Calculated properties

| Compound | Space group | Method | Mean Bader basin volume (Ti) [Å³] | Mean Bader basin volume (Mn) [Å³] | Mean Bader basin volume (Pd) [Å³] |
|---|---|---|---|---|---|
| PdMnTi<sub>4</sub> | P4/mmm, No. 123 | DFT-r2SCAN | 13.3 | 18.5 | 22.0 |